Calculations on orthorhombic manganese cobalt germanide Mn6Co5Ge (011) (Imm2) with r2SCAN meta-GGA yield a surface energy of 2.22 J/m2.
Calculations on monoclinic strontium aluminum oxide SrAl4O7 (C2/c) with r2SCAN meta-GGA yield an electronic permittivity by r2SCAN of 2.66.
With r2SCAN meta-GGA, we obtain for a Na_i center in orthorhombic Ba4CN4 (Pnma) (remark: may include the filling of a band) a binding energy of one added Na atom of -2.00 eV and a voltage for one added Na atom of -2.00 V.
Calculations on a neutral V_Cu center in tetragonal barium copper sulfide BaCu2S2 (I4/mmm) (Cu-rich conditions) with r2SCAN meta-GGA yield a formation energy of 0.22 eV.
With G0W0@r2SCAN, we obtain for AcSBr (P21/c) a calculated excess of the least direct gap over the band gap by G0W0, before the exciton of 0.12 eV.
With r2SCAN meta-GGA, we obtain for EuAlF5 (Immm) a formation energy of -3.92 eV/atom.
With r2SCAN meta-GGA, we obtain for monoclinic zirconium titanium nitride ZrTi4N6 (C2/m) a density of 5.20 g/cm³, an energy above competing phases of 84 meV/atom, a cohesive energy of 6.58 eV/atom and a states at Fermi level of 0.31 per eV per atom.
Calculations on tetragonal copper gold indium telluride Cu7AuIn8Te16 (101) (I-4) with r2SCAN meta-GGA (remark: may be polar) yield a surface energy of 0.40 J/m2.
Calculations on orthorhombic titanium tantalum silicide TiTaSi (Fmmm) with r2SCAN meta-GGA yield a volume of 15.7 Å³/atom.
Calculations on tetragonal barium telluride BaTe2 (I4/mcm) with r2SCAN+rVV10 yield a bulk modulus of 33 GPa.
Calculations on hexagonal WCo7 intermetallic (P-6m2) with r2SCAN meta-GGA yield a density of 11.17 g/cm³, an energy above competing phases of 161 meV/atom, a cohesive energy of 4.97 eV/atom and a states at Fermi level of 0.96 per eV per atom.
With r2SCAN+rVV10, we obtain for alpha-Ge3N4 a net magnetic moment of 0.00 μB/atom.
Calculations on monoclinic iron nickel arsenide Fe3NiAs4 (Pm) with r2SCAN+rVV10 yield a net magnetic moment of 0.23 μB/atom.
With r2SCAN meta-GGA, we obtain for orthorhombic calcium copper silicide Ca2CuSi3 (Fmmm) (face: (0 0 1), rich: Ca) a surface energy of the lowest termination of (001) at the Ca-rich limit of 0.50 J/m² and a work function of the lowest termination of (001) at the Ca-rich limit of 2.52 eV.
With r2SCAN meta-GGA, we obtain for orthorhombic LuThNi10 intermetallic (Pmmm) a net magnetic moment of 0.28 μB/atom.
Calculations on rhombohedral AsInSeZn (R3m) with r2SCAN meta-GGA yield a density of 5.37 g/cm³, an energy above competing phases of 48 meV/atom and a cohesive energy of 2.88 eV/atom.